First-principles data

When rhombohedral As4 Se3 (No. 166) is calculated with vdW-DF-cx, the lowest Γ-point phonon frequency excluding acoustic modes (imaginary reported as negative) is 41.61 cm^-1.